[DFT (r2SCAN)] Mn4Co4Ni4GeSi3 [P4mm]: magnetic moment = 1.29 μB/atom
[r2SCAN+rVV10] KAs [P212121]: formation energy = -0.59 eV/atom [experiment: formation enthalpy = -102.9 kJ/mol (298 K)]
[DFT (r2SCAN)] hexagonal CoNiSn [P6_3/mmc, #194]: largest atomic moment = 1.66 μB, magnetisation = 0.00 T, size of the spin polarisation at Fermi level = 0.00 %, lead of parallel spins over the best other order = -54 meV per magnetic atom
[r2SCAN+rVV10] tetragonal CsSnTe2(103) slab [P4/nmm, #129] (remark: perhaps lowered by a distortion): surface energy = 0.18 J/m2
[DFT (r2SCAN)] orthorhombic BaLaAlO4(010) slab [P2_12_12_1, #19]: surface energy = 1.10 J/m2
[r2SCANh] Pt15TcS16 [C2/m]: largest atomic moment = 2.06 μB, magnetisation = 0.06 T
[r2SCAN+rVV10] LuAcSe3 [Pnma]: magnetic moment = 0.00 μB/atom
[r2SCAN+rVV10] rhombohedral HgBe3I6(12-32) slab [R-3, #148]: surface energy = 0.20 J/m2
[DFT (r2SCAN)] tetragonal LaCoN2 [P4/nmm, #129]: density = 7.22 g/cm³, energy above competing phases = 81 meV/atom, cohesive energy = 5.28 eV/atom, states at Fermi level = 0.19 per eV per atom
[DFT (r2SCAN)] monoclinic HfVS3 [C2/m, #12]: volume = 19.5 Å³/atom
[DFT (r2SCAN)] orthorhombic Rh2In3Te [Fmm2, #42]: volume = 20.1 Å³/atom
[DFT (r2SCAN)] Ga8Al7PbAs16 [Fmm2]: density = 4.78 g/cm³, energy above competing phases = 40 meV/atom, cohesive energy = 3.49 eV/atom